DFT results

Q: What does PBEsol on rescaled r²SCAN geometries give for a free-standing 0.75 nm diameter [2-1-10] nanowire of TaN (space group P-6m2) (12 atoms per repeat, as Ta6N6) (remark: this method missed its lab check on elements' work functions)?
A: The work function Φ is 4.53 eV.

Q: What does r²SCAN+rVV10 give for a 5-layer stack of MoS2 in AbA CaC AbA BcB CbC stacking (sites lettered from the bottom, anions in capitals)?
A: The lattice constant set equal to that of the freestanding monolayer is 3.171 Å.

Task: estimate the r²SCAN+rVV10 result for the etch step *GaCl + *N + HF(g) + H2O(g) → *GaCl-F + *N-H + H2O(g) (HF splitting its H-F bond over GaCl and N, with H2O as the proton's relay) on GaN(0001), with three Cl for every four top Ga atoms (at a site where one N atom starts bonded to Ga at 1.93, Ga at 1.94, Ga at 1.95, Ga at 1.98 Å, 1.05 nm² cell) (remark: not checked against measurements; a higher saddle may lie on the way; other bonds change too; the polar slab has an unscreened field; the saddle covers only a later part of the step).
Answer: ΔE‡ relative to the adsorbed state 1.88 eV, energy of the TS referenced to the separated reactants 0.45 eV and maximum energy climb along the path through desorption, from any state to a later one 1.88 eV

Q: What does r²SCAN+rVV10//rev-vdW-DF2 give for c-[C(CH2)CHCHCHCH]* + O* → c-[C(CH)CHCHCHCH]* + OH* on Rh(211) (remark: not checked against measurements; the slab's lower magnetic state isn't used)?
A: The reaction energy relative to isolated adsorbed species, without coadsorbate interactions is 0.10 eV.

Q: What does ωB97M-V//ωB97X-D3(BJ) give for the product complex of the gas-phase ligand exchange Ir(acac)(CO)2 + SiH2I2 → IrI(CO)2 + SiH2IOC(CH3)(CHC(CH3)(O)) (singlet; acac: acetylacetonate) (remark: not checked against measurements)?
A: The H_rel (298 K, separated reactants as zero) is -94.3 kJ/mol.

Task: estimate the r²SCAN+rVV10 result for a freestanding (100)-oriented HfO2 thin film 6 cation layers thick, cut from the ferroelectric orthorhombic Pca2_1 phase (polar axis c, with 1 × (O replaced by NH) on each face per 25 Å² cell) (remark: not checked against measurements).
Answer: projection of the mid-slab polar displacement onto its bulk direction, normalized by the bulk magnitude 86 %, magnitude of the lateral cation–anion polar displacement at the film's mid-thickness 0.249 Å and magnitude of the out-of-plane cation–anion polar displacement at the film center 0.000 Å

Task: estimate the RPBE//r²SCAN+rVV10 result for initially clean Al(111) after adsorption of 29.0 H atoms per nm² (0.83 nm² cell) (remark: a rebuilt layer, which a real surface needn't reach; r2SCAN+rVV10 missed its lab check on level shifts).
Answer: Φ 3.92 eV and change in work function from the unmodified surface -0.10 eV

Task: estimate the r²SCAN result for the N_O defect in quartz (SiO2) (space group P3221, trigonal).
Answer: nitrogen Bader net charge at a total defect charge of +1 -1.03 e, nitrogen Bader net charge at a total defect charge of 0 -1.66 e and nitrogen Bader net charge at a total defect charge of -1 -2.35 e

Q: What does r²SCAN give for a Zn atom (bonded to 4 O; 3.23 Å from the defect) at interstitial H (charge +1; as a hydroxyl; nearest metals In at 2.5 Å, In at 2.6 Å, In at 2.9 Å, In at 3.2 Å and Zn at 3.2 Å) in amorphous In-Zn oxide (In:Zn = 1:1) (remark: not checked against measurements; a learned potential made the glass; includes a lasting rearrangement of the glass; without the cell's charged background, about 0.2 eV higher per unit of positive charge; with the core hole its sign may differ)?
A: The Zn 1s XPS binding energy shift (initial-state approximation) referenced to the mean of all Zn sites in the defect-free film is 0.11 eV and the initial-state contribution to the Zn 1s binding energy shift, referenced to the same atom with no defect present is 0.15 eV.

Task: estimate the ωB97M-V//ωB97X-D3(BJ) result for the gas-phase dissociative electron attachment e⁻ + Co(NH2)2 → Co(NH2) + NH2⁻ (remark: not checked against measurements; spin-contaminated).
Answer: thermochemical threshold at 0 K 2.79 eV

Task: estimate the RPBE at r²SCAN's lattice result for the H_i-O_i complex in Si (charge +1, Cs symmetry, local vibrational mode: the 2nd highest of 4, shared by the defect's O and H).
Answer: ω_harm (64-site cell, 1 k-point) 1115 1/cm

Q: What does ωB97X-D3(BJ) give for gaseous GeMe3(OiPr)⁺ (doublet, cation of: isopropoxytrimethylgermane)?
A: The distance between the central Ge atom and a coordinating C atom is 1.925 Å, the r(Ge-O) is 1.969 Å, the C-Ge-C bond angle is 117 degrees, the smallest angle subtended at germanium by its carbon and oxygen neighbours is 98 degrees and the ∠(C–Ge–O)_max is 105 degrees.

Q: What does r²SCAN+rVV10 give for a 2-atom Rh cluster on TiN(111), with a full layer of O in the places of the next N, and H on one O in three (lowest heaped or upright form) (remark: an idealized termination)?
A: The smallest Rh-Rh separation within the cluster is 2.30 Å, the distance to the nearest surface O atom is 2.20 Å, the q_B(cluster) is 0.16 e, the total Hirshfeld spin moment of the cluster is 3.8 Bohr magnetons and the cluster–support adhesion energy, E_adh (gas-phase cluster fixed in the adsorbed geometry as reference, positive for binding) is 1.65 eV.

Q: What does r²SCAN+SOC + Boltzmann transport with a constant mean free path give for Nb2CP MAX phase (r2SCAN structure) (remark: the same calculation in r2SCAN missed its lab check)?
A: The apparent carrier concentration from the magnitude of the mean Hall coefficient at 295 K is 5.03 ×10²² cm⁻³ and the Hall mobility per nm of mean free path at 295 K is 0.990 cm2/V·s.

Task: estimate the PBEsol result for H_O in the Mo(110)/m-HfO2(010)/Mo(110) stack (1.8 Å from the electrode's outer plane at interface 1, at a site bonded to 2 Hf + 2 Mo, 9.4×10¹³ per cm²) (remark: one site in one model; the defect moves or rebonds away from this site).
Answer: electrons donated by the defect to the electrode (Bader) 0.47 and q_B(H), the net Bader charge -0.57 e

Task: estimate the TASK on r²SCAN+rVV10 geometries result for a shorted capacitor of tetragonal (P4mm) PbTiO3 (001) between Pt(001) electrodes (17 cation planes thick, ending in TiO2, fcc Pt strained to fit the film, abrupt single-domain model, with Hf in place of all the outermost cations at its top interface, polarized away from the top interface) (remark: not checked against measurements).
Answer: through-thickness electric field in the film (positive along P, negative against it) -0.3 MV/cm

Q: What does PBE0-D3(BJ)/SMD//B3LYP-D4 give for Si–N bond cleavage in the silicon nitride cluster model Si(NH2)3-NH2 by HF with HCl in aqueous solution (3 further explicit waters, etchant at 1 mol/L, its parts already together, associative path) (remark: this method missed its lab check)?
A: The Gibbs free energy of the reactant complex relative to the separated reactants at 25 °C is -50.2 kJ/mol, the G_rel of the 1st TS (forming Si–F bond, 25 °C, zero at separated reactants) is -23.7 kJ/mol, the G_rel of the 1st intermediate (adduct, T = 25 °C, referenced to separated reactants) is -121.3 kJ/mol, the ΔG of the second intermediate vs. separated reactants (adduct, 25 °C) is -120.3 kJ/mol, the Gibbs free energy change ΔG on going from the separated reactants to the second TS (Si–N scission) at 25 °C is -80.1 kJ/mol and the G(product complex) − G(separated reactants) at 25 °C is -155.6 kJ/mol.

Q: What does r²SCAN give for an O atom (bonded to 1 Ga and 3 Zn at 1.88 to 2.03 Å) in amorphous InGaZnO4 (cooled at 270 K/ps) (defect-free, quenched sample 6) (remark: such values missed their lab check; a learned potential made the glass)?
A: The oxygen-17 quadrupolar coupling C_Q is 2.18 MHz and the electric field gradient asymmetry parameter is 0.33.

Task: estimate the r²SCAN result for an O atom (bonded to 1 In, 1 Ga and 2 Zn; 3.78 Å from the defect) at interstitial H (charge -1; as a hydroxyl; nearest metals Ga at 2.4 Å, Zn at 2.6 Å, In at 2.8 Å, In at 2.9 Å and Ga at 3.2 Å) in amorphous In-Ga-Zn oxide (In:Ga:Zn = 1:4:1) (remark: such values missed their lab check; a learned potential made the glass; metals trap two of the electrons, and in HSE06 such forms are almost never as stable as charge +1).
Answer: oxygen-17 quadrupolar coupling C_Q -1.44 MHz and electric field gradient asymmetry parameter 0.64

Task: estimate the rev-vdW-DF2 result for K adatom on free-standing monolayer 2H-MoSe2 (remark: depends on the cell's size; a carrier spreads over the cell; such values missed their lab check).
Answer: charge-state transition level (+1/0) referenced to the VBM 1.17 eV, charge-state transition level (+1/0) under the CBM 0.32 eV and (+1/0) charge transition level relative to the vacuum level -4.36 eV

Task: estimate the r²SCAN+rVV10 result for one Cl2 molecule in organosilicate glass (SiCOH) with 25% of its bridges as Si-CH2-Si (Si32C16O48H32 model) (at one cell's lowest site, centred 2.85 Å from the nearest atom of the undisturbed glass, closest contact Cl to H 2.42 Å, at rest) (remark: the glass is a bond-switching model; for the intact gas, which may also react with the glass).
Answer: maximum guest harmonic frequency in the frozen-host approximation 500 1/cm, 2nd highest harmonic normal-mode frequency of the gas species with the glass network fixed 110 1/cm, 3rd highest harmonic vibrational wavenumber of the guest in the rigid glass 100 1/cm, harmonic vibrational frequency of the guest's 4th highest mode with the glass atoms frozen 80 1/cm, harmonic vibrational frequency of the guest's 5th highest mode with the glass atoms frozen 50 1/cm and harmonic vibrational frequency of the guest's 6th highest mode with the glass atoms frozen 30 1/cm

Task: estimate the PBEsol on r²SCAN+rVV10 geometries result for a substrate-free ZrO2 film 8 cation layers thick, cut parallel to the (112) plane of the tetragonal P42/nmc crystal (indexed on a 3.6 × 3.6 × 5.2 Å cell, with 1 H2O taken up on each face per 37 Å² cell) (remark: not checked against measurements; it may have no barrier to the lower form; only metastable).
Answer: energy above the monoclinic bulk (space group P21/c), with H2O referenced to the free molecule at 0 K 261.8 meV per cation

Q: What does RPBE give for the fcc Ir Σ11 (113)[1-10] symmetric tilt GB with P at the boundary (1.17 solute atoms per nm²) (remark: the same calculation in r2SCAN missed its lab check)?
A: The minimum segregation energy over all sites, relative to the most stable bulk Ir site (negative if bound) is -0.89 eV.

Q: What does r²SCAN+rVV10 give for a surface Si atom (bonded to 6 Ni and Si, and to Mo of the adsorbate; 1.1 Å below the adsorbate-free surface's top heavy atom) beside intact adsorbed MoO2Cl2 on clean NiSi(010) surface (indexed in Pnma with b as the shortest axis) (coverage 0.89 per nm²) (remark: the thin slab distorts; the surface is metastable, as it has a lower form)?
A: The min. Si-Ni bond distance is 2.29 Å, the longest Si–Ni bond length is 2.69 Å, the length of the Si–Si bond is 2.49 Å and the bond length between surface Si and adsorbate Mo is 2.79 Å.

Task: estimate the LDA result for a bilayer of WSSe (Se-W-S from the bottom) on WSe2 sliding from AbA BcB to AbA CaC stacking (sites lettered from the bottom, anions in capitals, strained to a common lattice) (remark: not checked against measurements).
Answer: peak interfacial shear stress for layers sliding out of the AbA CaC configuration 536 MPa

Q: What does ωB97M-V/SMD//B3LYP-D4 with no outer waters give for aqueous [Sr(H2O)9]²⁺ (tricapped trigonal prismatic, singlet)?
A: The HOMO energy is -11.911 eV, the energy of the lowest unoccupied molecular orbital (which may be diffuse) is 0.243 eV, the solvation energy ΔE_solv in implicit solvent is -810.6 kJ/mol and the dipole moment about the center of mass is 2.16 D.

Task: estimate the ωB97X-D3(BJ) result for gaseous SiCl2(PH3)⁺ (doublet, cation of: dichloro(phosphine)silicon).
Answer: zero-point energy 0.870 eV, lowest normal-mode frequency (harmonic) 100 1/cm and ω_max (harmonic) 2571 1/cm

Q: What does ωB97M-V//ωB97X-D3(BJ) give for the gas-phase dissociation SnH(NMe2)2⁺ → SnH(NMe2)⁺ + NMe2 (remark: not checked against measurements)?
A: The D(0 K) is 2.37 eV.

Q: What does r²SCAN give for the Ca_Si defect in Ge1 Si3 (space group P-4m2, tetragonal) (an ordered alloy, on the 2g site with 2 Si + 2 Ge neighbours at a mean 2.38 Å) (remark: may be far off, from a poor partition)?
A: The calcium Bader net charge at a total defect charge of -1 is 1.37 e and the calcium Bader net charge at a total defect charge of -2 is 1.35 e.

Q: What does PBEsol give for calcium-doped tetragonal ZrO2 (space group P42/nmc) with Ca on 3.12% of its cation sites and compensating vacancies on 1.56% of its O sites (clamped to the polar phase's (111) plane at -3% biaxial strain, in its own lowest orientation, one quasi-random Zr31CaO63 cell) (remark: the same calculation in r2SCAN+rVV10 missed its lab check; the tetragonal cell is distorted, and is tetragonal only on average)?
A: The average low-frequency dielectric constant at constant strain is 37.0, the static relative permittivity perpendicular to the film plane, strain held fixed, 4-fold axis inclined about 55° to the normal is 46.1, the minimum principal value of the static relative permittivity tensor at fixed strain is 18.2, the intermediate principal low-frequency dielectric constant at constant strain, ionic plus electronic is 36.5 and the highest principal static k value at fixed strain is 56.4.

Q: What does r²SCAN+rVV10 give for layered hexagonal (held flat) Ga0.75Sc0.25N with Y on 8.33% of the cation sites (stress-free, one quasi-random Ga32Sc12Y4N48 cell)?
A: The volume per cation is 24.07 Å^3 and the c/a is 1.326.

Task: estimate the r²SCAN with semicore states result for an O atom (bonded to 3 In and 1 Zn at 2.07 to 2.39 Å) in a-InZnO (In:Zn = 1:3) (defect-free, quenched sample 1) (remark: such values missed their lab check; a learned potential made the glass).
Answer: oxygen-17 quadrupolar coupling C_Q -4.14 MHz